{"compound": "layered α-LiAlO2", "system": "(11-20) facet, slab thickness = 7.0 Å", "method": "HSE06@PBE", "calculated electronic band gap [eV]": 4.91}
{"compound": "ScTaO4", "space_group": "P21, no. 4", "method": "DFT (PBEsol)", "calculated electronic band gap [eV]": 3.12}
{"compound": "Si", "space_group": "C2/m, no. 12", "measured": "Si (phase not stated): band gap 1.12 eV (298 K, indirect, bulk)", "method": "HSE06@PBE", "calculated electronic band gap [eV]": 0.78}
{"compound": "LiGeTaO5", "space_group": "Pnma, no. 62", "method": "DFT (PBEsol)", "calculated electronic band gap [eV]": 3.88}